Computed values

| Formula | System | Theory | Remark | Result |
|---|---|---|---|---|
| the aqueous oxidation of the Ge-Si bond of GeH(OH)2-SiH3 (a cluster model of SiGe) by H2O2 with HCl | 3 further explicit waters, etchant at 1 mol/L, its parts already together, multistep oxidation | PBE0-D3(BJ)/SMD//B3LYP-D4 | this method missed its lab check; the change with temperature is unreliable; ωB97M-V's barriers for Ge and SiGe are far above those from measured etch rates | decadic logarithm of the Eyring–Polanyi rate per bond in s⁻¹ at 80 °C with the pre-formed etchant complex at 1 mol dm⁻³ 1.4 |
| wet-etch step in which aqueous OH⁻ breaks the Ge-Si bond of the SiGe cluster model Ge(SiH3)(OH)2-SiH3 | 1 further explicit water, etchant at 1 mol/L, associative path | ωB97M-V/C-PCM//B3LYP-D4 | this method missed its lab check; the change with temperature is unreliable; with so few waters the barrier may be far off; ωB97M-V's barriers for Ge and SiGe are far above those from measured etch rates | decadic logarithm of the Eyring–Polanyi rate per bond in s⁻¹ at 80 °C with etchant at 1 mol dm⁻³ 5.2 |
| the aqueous cleavage of the Si-Si bond of SiF3-SiH3 (a cluster model of silicon) by acid hydrolysis with H3O⁺ | 3 further explicit waters, etchant at 1 mol/L, associative path | r2SCAN-D4/SMD//B3LYP-D4 | this method missed its lab check; the change with temperature is unreliable; probably too high, as the hydronium must stay beside the bond | decadic logarithm of the Eyring–Polanyi rate per bond in s⁻¹ at 80 °C with etchant at 1 mol dm⁻³ -12.2; decadic logarithm of the Eyring–Polanyi rate per bond in s⁻¹ at 160 °C with etchant at 1 mol dm⁻³ -9.5 |
| H3PO4-assisted hydrolysis of the Ge–H bond in GeH3-H in aqueous solution | 3 further explicit waters, etchant at 1 mol/L, direct path with no adduct | LC-ωPBE-D3(BJ)/SMD//B3LYP-D4 | this method missed its lab check; the change with temperature is unreliable; ωB97M-V's barriers for Ge and SiGe are far above those from measured etch rates | decadic logarithm of the Eyring–Polanyi rate per bond in s⁻¹ at 80 °C with etchant at 1 mol dm⁻³ -12.4; decadic logarithm of the Eyring–Polanyi rate per bond in s⁻¹ at 160 °C with etchant at 1 mol dm⁻³ -9.0 |
| breaking of the Si-Si bond in Si(NH2)3-SiH3 by HF2⁻ in water (silicon-rich nitride modelled as a cluster) | 3 further explicit waters, etchant at 1 mol/L, associative path | DLPNO-CCSD(T)/CBS//B3LYP-D4 plus ωB97M-V/SMD solvation | this method missed its lab check; the change with temperature is unreliable; probably overstates the barrier, as another protonated group would leave first; a lower path may exist | decadic logarithm of the Eyring–Polanyi rate per bond in s⁻¹ at 80 °C with etchant at 1 mol dm⁻³ 2.4 |
| the aqueous oxidation of the Si-H bond of SiH2(OH)-H by peracetic acid | 3 further explicit waters, etchant at 1 mol/L, multistep oxidation | LC-ωPBE-D3(BJ)/SMD//B3LYP-D4 | this method missed its lab check; the change with temperature is unreliable | decadic logarithm of the Eyring–Polanyi rate per bond in s⁻¹ at 80 °C with etchant at 1 mol dm⁻³ -5.4 |
| water attack on the Si-P bond of the Si(OH)3-PH2 cluster (a model of phosphorus-doped silicon) in aqueous media, with cleavage of that bond | 3 further explicit waters, in pure water, associative path | DLPNO-CCSD(T)/CBS//B3LYP-D4 plus ωB97M-V/SMD solvation | this method missed its lab check; the change with temperature is unreliable | per-bond log10 TST rate (rate in s⁻¹) in water alone at T = 80 °C -2.7; per-bond log10 TST rate (rate in s⁻¹) in water alone at T = 160 °C -1.6 |
| Si–C bond-breaking reaction of SiF3-CH2CH2SiH3 (a cluster modeling SiC or SiCO) with HF2⁻ in water | 3 further explicit waters, etchant at 1 mol/L, associative path | LC-ωPBE-D3(BJ)/SMD//B3LYP-D4 | this method missed its lab check; the change with temperature is unreliable; B3LYP-D4 and ωB97M-V disagree, so the saddle may be misplaced | decadic logarithm of the Eyring–Polanyi rate per bond in s⁻¹ at 80 °C with etchant at 1 mol dm⁻³ -6.0 |
| wet-etch step in which aqueous F⁻ breaks the Mo-O bond of the MoO3 cluster model MoO2(OH)-OMoO2OH | no further explicit waters, etchant at 1 mol/L, a path on which the metal first binds the new group | ωB97M-V/C-PCM//B3LYP-D4 | this method missed its lab check; the change with temperature is unreliable; the vibrations don't confirm a saddle; the metal has fewer neighbors than in many solids, so may react far more easily than its film; the metal may hold too few waters; with so few waters the barrier may be far off; ωB97M-V's barriers on metals are below measured ones; forms with a further bridge, which can be much lower, were left out | decadic logarithm of the Eyring–Polanyi rate per bond in s⁻¹ at 80 °C with etchant at 1 mol dm⁻³ 9.2 |
| the aqueous cleavage of the Si-N bond of Si(NHSiH3)2(NH2)-NHSiH3 (a cluster model of silicon nitride) by HF2⁻ with NH4⁺ | 3 further explicit waters, etchant at 1 mol/L, its parts already together, associative path | ωB97M-V/C-PCM//B3LYP-D4 | this method missed its lab check; the change with temperature is unreliable; probably overstates the barrier, as another protonated group would leave first; ωB97M-V's Si-N barriers are far below those from measured etch rates | decadic logarithm of the Eyring–Polanyi rate per bond in s⁻¹ at 80 °C with the pre-formed etchant complex at 1 mol dm⁻³ 4.4 |
| aqueous hydrolysis of the silicon–nitrogen bond by H2O in silicon nitride modeled as the Si(OH)3-NHSiH3 cluster | 6 further explicit waters, in pure water, associative path | LC-ωPBE-D3(BJ)/SMD//B3LYP-D4 | this method missed its lab check; the change with temperature is unreliable; ωB97M-V's Si-N barriers are far below those from measured etch rates | per-bond log10 TST rate (rate in s⁻¹) in water alone at T = 80 °C 0.8; per-bond log10 TST rate (rate in s⁻¹) in water alone at T = 160 °C 1.1 |
| the aqueous oxidation of the Si-H bond of Si(SiH3)F2-H (a cluster model of silicon) by H2O2 with NH3 | 3 further explicit waters, etchant at 1 mol/L, its parts already together, multistep oxidation | ωB97M-V/C-PCM//B3LYP-D4 | this method missed its lab check; the change with temperature is unreliable; probably too high, as this functional overestimates saddles with a long O-O bond | decadic logarithm of the Eyring–Polanyi rate per bond in s⁻¹ at 80 °C with the pre-formed etchant complex at 1 mol dm⁻³ 1.9 |
| the aqueous cleavage of the Si-O bond of Si(OSiH3)(OH)2-OH (a cluster model of SiO2) by HO2⁻ (keeping its O-O bond) | 3 further explicit waters, etchant at 1 mol/L, associative path | LC-ωPBE-D3(BJ)/SMD//B3LYP-D4 | this method missed its lab check; the change with temperature is unreliable | decadic logarithm of the Eyring–Polanyi rate per bond in s⁻¹ at 80 °C with etchant at 1 mol dm⁻³ 1.2 |
| aqueous Si-N bond scission in Si(OH)F2-NHSiH3 (a cluster representing silicon nitride) by H3PO4 in the presence of H3O⁺ | 3 further explicit waters, etchant at 1 mol/L, its parts already together, associative path | r2SCAN-D4/SMD//B3LYP-D4 | this method missed its lab check; the change with temperature is unreliable; ωB97M-V's Si-N barriers are far below those from measured etch rates | decadic logarithm of the Eyring–Polanyi rate per bond in s⁻¹ at 80 °C with the pre-formed etchant complex at 1 mol dm⁻³ 3.6; decadic logarithm of the Eyring–Polanyi rate per bond in s⁻¹ at 160 °C with the pre-formed etchant complex at 1 mol dm⁻³ 3.3 |
| the aqueous cleavage of the Si-O bond of Si(OH)2F-OH by OH⁻ | 3 further explicit waters, etchant at 1 mol/L, associative path | LC-ωPBE-D3(BJ)/SMD//B3LYP-D4 | this method missed its lab check; the change with temperature is unreliable | decadic logarithm of the Eyring–Polanyi rate per bond in s⁻¹ at 80 °C with etchant at 1 mol dm⁻³ 5.1 |
| aqueous H2O2 with NH3 oxidizing the Ge-Ge bond of the germanium model cluster GeH2(OH)-GeH3 | 3 further explicit waters, etchant at 1 mol/L, its parts already together, one-step oxidation | PBE0-D3(BJ)/SMD//B3LYP-D4 | this method missed its lab check; the change with temperature is unreliable; ωB97M-V's barriers for Ge and SiGe are far above those from measured etch rates | decadic logarithm of the Eyring–Polanyi rate per bond in s⁻¹ at 80 °C with the pre-formed etchant complex at 1 mol dm⁻³ -3.4 |
| the aqueous cleavage of the Mo-O bond of MoO2(OH)-OMoO2OH (a cluster model of MoO3) by H3PO4 | 2 further explicit waters, etchant at 1 mol/L, a path on which the metal first binds the new group | r2SCAN-D4/SMD//B3LYP-D4 | this method missed its lab check; the change with temperature is unreliable; a lower path may exist; the metal has fewer neighbors than in many solids, so may react far more easily than its film; the metal may hold too few waters; ωB97M-V's barriers on metals are below measured ones; forms with a further bridge, which can be much lower, were left out | decadic logarithm of the Eyring–Polanyi rate per bond in s⁻¹ at 80 °C with etchant at 1 mol dm⁻³ 8.5; decadic logarithm of the Eyring–Polanyi rate per bond in s⁻¹ at 160 °C with etchant at 1 mol dm⁻³ 7.7 |
| the aqueous oxidation of the Si-Si bond of SiH(NH2)2-SiH3 (a cluster model of silicon-rich nitride) by HO2⁻ | 3 further explicit waters, etchant at 1 mol/L, multistep oxidation | ωB97M-V/C-PCM//B3LYP-D4 | this method missed its lab check; the change with temperature is unreliable; probably overstates the barrier, as another protonated group would leave first | decadic logarithm of the Eyring–Polanyi rate per bond in s⁻¹ at 80 °C with etchant at 1 mol dm⁻³ 7.1 |
| the aqueous cleavage of the Si-N bond of SiF3-N(CH3)2 (a cluster model of SiCN) by HF | 3 further explicit waters, etchant at 1 mol/L, associative path | PBE0-D3(BJ)/SMD//B3LYP-D4 | this method missed its lab check; the change with temperature is unreliable; rough, as its top isn't a saddle; ωB97M-V's Si-N barriers are far below those from measured etch rates | decadic logarithm of the Eyring–Polanyi rate per bond in s⁻¹ at 80 °C with etchant at 1 mol dm⁻³ 3.8 |
| the aqueous cleavage of the Si-N bond of SiF3-NHSi(OH)3 (a cluster model of silicon nitride) by F⁻ | 3 further explicit waters, etchant at 1 mol/L, associative path | ωB97M-V/C-PCM//B3LYP-D4 | this method missed its lab check; the change with temperature is unreliable; ωB97M-V's Si-N barriers are far below those from measured etch rates | decadic logarithm of the Eyring–Polanyi rate per bond in s⁻¹ at 80 °C with etchant at 1 mol dm⁻³ 5.2 |
| Si(SiH3)3-Cl + OH⁻ (Si-Cl cleavage in water, cluster model of halogen-etched Si) | 1 further explicit water, etchant at 1 mol/L, direct path with no adduct | LC-ωPBE-D3(BJ)/SMD//B3LYP-D4 | this method missed its lab check; the change with temperature is unreliable; rough, as its top isn't a saddle; with so few waters the barrier may be far off | decadic logarithm of the Eyring–Polanyi rate per bond in s⁻¹ at 80 °C with etchant at 1 mol dm⁻³ 6.9 |
| wet-etch step in which aqueous OH⁻ breaks the In-O bond of the In2O3 cluster model In(OH)2(H2O)-OIn(OH)2(H2O) | 3 further explicit waters, etchant at 1 mol/L, hydrolysis | ωB97M-V/C-PCM//B3LYP-D4 | this method missed its lab check; the change with temperature is unreliable; the metal has fewer neighbors than in many solids, so may react far more easily than its film; the metal may hold too few waters; ωB97M-V's barriers on metals are below measured ones; forms with a further bridge, which can be much lower, were left out | decadic logarithm of the Eyring–Polanyi rate per bond in s⁻¹ at 80 °C with etchant at 1 mol dm⁻³ 8.5 |
| wet-etch step in which aqueous HF2⁻ breaks the Hf-O bond of the HfO2 cluster model Hf(OH)3-OHf(OH)3 | no further explicit waters, etchant at 1 mol/L, a path on which the metal first binds the new group | r2SCAN-D4/SMD//B3LYP-D4 | this method missed its lab check; a lower path may exist; the metal has fewer neighbors than in many solids, so may react far more easily than its film; the metal may hold too few waters; with so few waters the barrier may be far off; ωB97M-V's barriers on metals are below measured ones; forms with a further bridge, which can be much lower, were left out | decadic logarithm of the Eyring–Polanyi rate per bond in s⁻¹ at 25 °C with etchant at 1 mol dm⁻³ 3.0 |
| the aqueous cleavage of the Si-Si bond of SiHF2-SiH3 (a cluster model of silicon) by OH⁻ with N(CH3)4⁺ | 3 further explicit waters, etchant at 1 mol/L, its parts already together, associative path | LC-ωPBE-D3(BJ)/SMD//B3LYP-D4 | this method missed its lab check; the change with temperature is unreliable | decadic logarithm of the Eyring–Polanyi rate per bond in s⁻¹ at 80 °C with the pre-formed etchant complex at 1 mol dm⁻³ 2.7 |